derived from AMSET without the carriers' screening of phonons (r2SCAN's bands fitted to HSE06's, with spin-orbit coupling), and from the phonons' Boltzmann equation (r2SCAN) gives Na3BP2 (space group P21/c, no. 14) a peak figure of merit with holes at 600 K for the lattice scaled from 300 K of 0.158. DFT (r2SCAN) gives Zr2Se3 (space group C2/m) a density of 5.99 g/cm³, an energy above competing phases of 12 meV/atom, a cohesive energy of 5.37 eV/atom and a states at Fermi level of 0.50 per eV per atom. DFT (r2SCAN) predicts that SrGa2Te4 (space group Cccm) has a net magnetic moment of 0.00 μB per atom. hybrid DFT (HSE06) gives AuCrTe2 (space group R3m) a theoretical band gap of 0.00 eV.